Simulation summary

crystal & system & theory & remark & common logarithm of the reaction probability per surface collision from the gas phase at 300 °C, layer blocking not included \\
\hline
HCOOH* → HCO* + OH* elementary step on ruthenium (0001) with 0.6 p-cymene molecules per square nanometre & 1.59 nm² cell, cymene: p-cymene & harmonic transition-state theory on RPBE//rev-vdW-DF2 & any barrier to entering the layer is left out & -9.1 \\